First-principles data

MACE-MPA-0 (machine-learned potential) predicts that HfZr3Ti2N6 (Amm2) (-1.5% biaxial strain in the (001) plane) has an E(ε) − E(0) of 9.256 meV per atom and a mean in-plane normal stress in the tension-positive convention of -8.999 GPa.
MACE-MPA-0 (machine-learned potential) gives Li2PtOsO6 (R-3, no. 148) (-3% (0001) biaxial strain, out-of-plane dimension fixed) an E(ε) − E(0) of 19.74 meV per atom and a mean in-plane normal stress in the tension-positive convention of -11.12 GPa.
PET-OMat-S (machine-learned potential) gives SnSi2C3 (Cm, no. 8) ((001) in-plane biaxial strain of +0.75%) an E(ε) − E(0) of 1.822 meV per atom and a mean in-plane normal stress in the tension-positive convention of 3.099 GPa.
PET-OMat-S (machine-learned potential) predicts that TaSiC2 (P3m1, no. 156) (under uniaxial strain of -1.5% in the [11-20] direction) has an E(ε) − E(0) of 2.519 meV per atom and a uniaxial stress (+ tensile, − compressive) of -4.571 GPa.
MACE-MPA-0+D3(BJ) (machine-learned potential) predicts that Mg2CdZn3O6 (Cm, no. 8) (ε = -2.25% along [001], all other strain components zero) has an E(ε) − E(0) of 3.364 meV per atom and a uniaxial stress (+ tensile, − compressive) of -3.820 GPa.
PET-OMat-S (machine-learned potential) gives NiIn2SnO6 (P-6m2, no. 187) ((0001) in-plane biaxial strain of +2.4%) an E(ε) − E(0) of 11.30 meV per atom and a mean in-plane normal stress in the tension-positive convention of 5.600 GPa.
PET-MAD-S 1.6+D3(BJ) (machine-learned potential) gives beta-Mg3As2 (P-3m1) (+1% biaxial strain in the (10-10) plane) an E(ε) − E(0) of 1.232 meV per atom and a mean in-plane normal stress in the tension-positive convention of 0.966 GPa.
SevenNet-0 (machine-learned potential) predicts that R-Nb2O5 (+2% (001) biaxial strain, out-of-plane dimension fixed) has an E(ε) − E(0) of 13.89 meV per atom and a mean in-plane normal stress in the tension-positive convention of 7.361 GPa.
SevenNet-0 (machine-learned potential) gives TiO2(B) (C2/m) (-3% biaxial strain in the (001) plane) an E(ε) − E(0) of 21.31 meV per atom and a mean in-plane normal stress in the tension-positive convention of -9.255 GPa.
MACE-MPA-0 (machine-learned potential) predicts that TaNbMo2Al12 (Pmmm) (-3.6% uniaxial strain along [100], other dimensions held) has an E(ε) − E(0) of 15.40 meV per atom and a uniaxial stress (+ tensile, − compressive) of -9.277 GPa.
LDA predicts that ordered GaTe0.25Se0.25S0.5 (P3m1, no. 156) ((0001) in-plane biaxial strain of +1%) has an E(ε) − E(0) of 1.712 meV per atom and a mean in-plane normal stress in the tension-positive convention of 1.149 GPa.
EAM (force field) predicts that FeCoPdNi (Pmmm, no. 47) (ε = +3% along [010], all other strain components zero) has an E(ε) − E(0) of 6.298 meV per atom and a uniaxial stress (+ tensile, − compressive) of 5.399 GPa.